SCAN+rVV10 gives a film, in (100) orientation, of Fr2SnI4 (with a thickness of about 12 Å, orientation given in the ordered crystal's own axes) a calculated lowest direct band-gap energy E_dir of 1.321 eV. HISS gives the BaMgO2 (010) surface [Pnma] (slab thickness = 8.7 Å) a calculated lowest direct band-gap energy E_dir of 3.835 eV. HSE06 predicts that the LaNiBi (110) surface [F-43m] (slab thickness = 4.7 Å) has a calculated lowest direct band-gap energy E_dir of 1.022 eV. r2SCAN predicts that the Na3GaI4 (100) surface [I4/mmm] (slab thickness = 6.4 Å) has a calculated lowest direct band-gap energy E_dir of 3.138 eV. HSE06 gives a sheet of Pt2Se3Te [P2/m] (1 layer) a calculated lowest direct band-gap energy E_dir of 1.378 eV. r2SCAN+D3(BJ) predicts that B7N4P3 [Cm] has a calculated lowest direct band-gap energy E_dir of 0.712 eV. HSE06 gives NaH3ZnO3 [P42bc] a calculated lowest direct band-gap energy E_dir of 5.182 eV. BEEF-vdW predicts that the Ga5N2P2Sb (11-20) surface [R3m] (slab thickness = 7.3 Å) has a calculated lowest direct band-gap energy E_dir of 0.281 eV.